Computed values

RuAl(110) (clean surface), N atom (bonded to 2 C and Si) of intact adsorbed SiH3(NEt2), areal coverage of 1.00 per square nanometer by r²SCAN+rVV10 (remark: at best metastable, as a reacted form is lower) => shortest N–C bond 1.43 Å, largest bonded N–C distance 1.46 Å, N–Si bond length 1.74 Å, Δz above the uppermost heavy atom of the adsorbate-free surface 3.9 Å